Calculated properties

We ran r²SCAN+rVV10 on V2SiO4 (space group Fd-3m) (partner: Au(111)) and found that its work of adhesion to Au(111) by r2SCAN+rVV10 is 2.07 J/m², its wetting ratio with Au(111) by r2SCAN+rVV10 is 0.87 and its energy of the interface with Au(111) by r2SCAN+rVV10 is 1.49 J/m².

We ran r²SCAN+rVV10 on LaCuO3 (space group Pbcm, #57) (partner: Au(111)) and found that its work of adhesion to Au(111) by r2SCAN+rVV10 is 0.89 J/m².

When delafossite CuAlO2 (space group R-3m, #166) (partner: Au(111), face: (0 0 1)) is calculated with r²SCAN+rVV10, the work of adhesion to Au(111) by r2SCAN+rVV10 is 2.74 J/m², the wetting ratio with Au(111) by r2SCAN+rVV10 is 1.15 and the energy of the interface with Au(111) by r2SCAN+rVV10 is 1.15 J/m².